Computed values

formula  theory  remark  result
PtGe$_{2}$ deposited on InAlP$_{2}$(001)  r2SCAN with HSE06 band edges  this method failed a lab check: a barrier's change between two contacts on one III–V crystal; this method failed a lab check: a barrier's change between two nitrides or other such compounds on Si or Ge  electron barrier 1.34 eV; hole barrier 0.89 eV
CuZn(110)/fluorite-structured CdF$_{2}$(111)  r2SCAN+rVV10  -  spacing 1.93 Å
MgO(100)/TiN(100)  r2SCAN+rVV10  an idealized interface; this method failed its lab check  inverse interface capacitance with relaxed ions 0.6 m²/F; added equivalent oxide thickness with relaxed ions 0.2 Å
amorphous Sn$_{0.8}$Ta$_{0.2}$O$_{2.1}$/GaN gate stack  dielectric-dependent PBE0  a learned potential made the glass  calculated insulator gap 3.803 eV
TaN(10-10) [P-62m]/B(10-11)  r2SCAN+rVV10  -  shortest distance across 1.53 Å; interface dipole -0.88 eV
C$_{49}$-TiSi$_{2}$ deposited on 4H-SiC(000-1)  DFT (r2SCAN)  -  interface energy 1.39 J/m²
F-43m AlAs(110) on I-42d CdSiAs2(110)  r2SCAN+rVV10 with dielectric-dependent hybrid r2SCAN band edges  not checked against measurements  valence offset (film less substrate) -0.46 eV; conduction offset (film less substrate) 0.24 eV
C$_{49}$-TiSi$_{2}$ deposited on diamond(001)  DFT (r2SCAN)  -  interface energy 3.32 J/m²